Computed values

At the LAK on r²SCAN geometries level, a Zn atom (bonded to 4 O; 3.85 Å from the defect) at interstitial H (charge +1; as a hydroxyl; nearest metals In at 2.5 Å, In at 2.7 Å, In at 2.7 Å, Zn at 2.8 Å and Zn at 2.9 Å) in indium zinc oxide (amorphous, 1 In per 1 Zn) (remark: such values missed their lab check; a learned potential made the glass; includes a lasting rearrangement of the glass) shows a quadrupole coupling C_Q of ⁶⁷Zn of 11.8 MHz. At the rev-vdW-DF2 on r²SCAN+rVV10 geometries level, single titanium adatom on suspended monolayer MoSe2 (1H polytype) without defects (remark: the same calculation in r2SCAN+rVV10 missed its lab check; a lower state that displaces an atom of the sheet isn't counted) shows a binding energy (at its deepest site, against the free atom, positive if bound) of 2.88 eV. According to r²SCAN-D4//PBE0-D3(BJ), the gas-phase reaction WOCl4 + HF → WOFCl3 + HCl has a reaction enthalpy at 298 K of -26.2 kJ/mol. According to HSE06-D3(BJ)//r²SCAN+rVV10, the reaction SbH3(g) → SbH2* + H* (dissociative adsorption; SbH2 goes to the Si atom and H to the Ge atom) at the two atoms of one dimer (bare Si and bare Ge) on clean Si(001)-(2×1) (2.36 nm² cell) (remark: not checked against measurements) has an adsorption energy before reaction (negative if bound) of -1.24 eV and a reaction energy (from the separated reactants to the product) of -2.38 eV. At the ωB97M-V without VV10//ωB97X-D3(BJ) level, gaseous Ta(O)H2 (name: dihydridooxotantalum) (remark: not checked against measurements) shows a mean static electronic polarizability of 7.79 Å³. At the r²SCAN+rVV10 level, tetragonal (P42/nmc) HfO2 with Ce on 12.5% of the cation sites (stress-free, one quasi-random Hf28Ce4O64 cell) (remark: this method missed its lab check; the tetragonal cell is distorted, and is tetragonal only on average) shows a mean static permittivity (at fixed strain) of 26.3, a lowest principal static permittivity (at fixed strain) of 23.7, a middle principal static permittivity (at fixed strain) of 27.6 and a highest principal static permittivity (at fixed strain) of 27.7. According to RPBE//rev-vdW-DF2, CHNH2* → CHNH* + H* on the Si-terminated NiSi2(111) surface has an activation barrier from the adsorbed reactant of 0.74 eV. At the PBEsol ΔSCF on r²SCAN+rVV10 geometries level, a surface O atom (bonded to Ga, and to Si of the adsorbate; 0.5 Å above the adsorbate-free surface's top heavy atom) beside reacted SiH2Cl2 (split into ClH2Si (on O and Zn) and Cl (on Ga)) on pristine surface of amorphous InGaZnO4 (coverage 0.86 per nm²) (remark: its lab check passed, but had no case like this; one small patch, and a learned potential made the glass; other products may be lower) shows a core-level O 1s binding energy (from the vacuum level of the adsorbate-free surface, calibrated to one measured line) of 537.31 eV and a core-level O 1s binding-energy shift (relative to the substrate's own line) of 1.22 eV. At the PBEsol ΔSCF on r²SCAN+rVV10 geometries level, a Cl atom (bonded to Mg of the surface; accepting an H bond from O) of reacted HCl (split into Cl (on Mg) and H (on O)) on bare (100) face of MgO (coverage 0.71 per nm²) (remark: not checked against measurements; other products may be lower) shows a core-level Cl 2p3/2 binding-energy shift (relative to Cl bonded to H in gaseous HCl) of -5.23 eV. At the detailed balance with unit sticking on rev-vdW-DF2 level, Ni(dmap)2 adsorbed on Al/Ni-terminated NiAl(110) (dmap: 1-dimethylamino-2-propoxide) (remark: this method missed its lab check on binding energies) shows a log10 of the desorption rate constant in s⁻¹ (200 °C) of -3.3, a log10 of the desorption rate constant in s⁻¹ (300 °C) of 0.3 and a log10 of the desorption rate constant in s⁻¹ (400 °C) of 2.8. At the HSE level, Si on Hf's site next to interstitial O in monoclinic HfO2 (P21/c) (in its lowest form at each charge) (remark: the supercell may bias an open shell's anisotropy; not checked against measurements) shows a change in formation energy at a hydrostatic volume change of -1.5% (charge +1, Fermi level at the valence band top) of 1 meV, a change in formation energy at a hydrostatic volume change of +1.5% (charge +1, Fermi level at the valence band top) of -16 meV, a change in formation energy at -2% biaxial strain in the (001) plane (charge +1, Fermi level at the valence band top) of -360 meV, a change in formation energy at +2% biaxial strain in the (001) plane (charge +1, Fermi level at the valence band top) of 180 meV, a change in formation energy at -1% strain under uniaxial stress along [100] (charge +1, Fermi level at the valence band top) of -72 meV and a change in formation energy at +1% strain under uniaxial stress along [100] (charge +1, Fermi level at the valence band top) of 71 meV. At the ωB97M-V//r²SCAN+rVV10 level, the reaction GeH3* + H* → GeH2* + H2(g) (elimination from an adsorbed fragment; the group's H leaves with the other site's H) at neighbouring atoms of two dimers in one row (Si-GeH3 and Si-H) on 2×1-reconstructed Si(001), otherwise H-terminated (2.36 nm² cell) (remark: not checked against measurements) shows an activation barrier of 3.11 eV and a reverse barrier (from the adsorbed products) of 1.92 eV.